First-principles data

Calculations on substitutional Mo on Si sites at the (011) twin boundary of C54-TiSi2 (substituting for Si 2.0 Å from the boundary plane, one solute atom per 1.13 nm², with a the shortest axis and c the longest) with DFT-r2SCAN (remark: not checked against measurements) yield an E_seg relative to a substitutional site in bulk TiSi2 (negative if bound) of -0.06 eV.
Calculations on Ti substituting for Si at the coherent interface of C54 TiSi2(001) with O-terminated α-quartz SiO2(0001) (substituting on the most open Si site, one antisite atom per 0.59 nm², matched at 1:1 surface cells, rotated by 0.1°, SiO2 strained by -2.9% and -3.4%, with a the shortest axis and c the longest) with DFT-r2SCAN (remark: not checked against measurements; an idealized interface, with no sites tried inside the SiO2; the antisite atom relaxes over 1 Å off that site) yield an E_seg relative to a substitutional site in bulk TiSi2 (negative if bound) of -1.05 eV.
Calculations on P substituting for Si at the coincidence interface of C54 TiSi2(001) with Ru(0001) (one solute atom per 0.79 nm², matched at 1:3 surface cells, rotated by 29.9°, Ru strained by 2% and 1.4%, with a the shortest axis and c the longest) with DFT-PBEsol (remark: not checked against measurements; an idealized interface, with no sites tried inside the Ru) yield a minimum segregation energy over all sites, relative to a substitutional site in bulk TiSi2 (negative if bound) of -0.04 eV.
With DFT-PBEsol, we obtain for Cl substituting for Ti at the coincidence interface of C54 TiSi2(001) with Si-terminated 3C-SiC(111) (one solute atom per 0.59 nm², matched at 3:7 surface cells, rotated by 10.7°, SiC strained by 1.6% and 1%, with a the shortest axis and c the longest) (remark: not checked against measurements; an idealized interface, with no sites tried inside the SiC; the two sides sheared, so it depends on the coverage; the solute relaxes over 1 Å off that site) a minimum segregation energy over all sites, relative to a substitutional site in bulk TiSi2 (negative if bound) of -2.98 eV.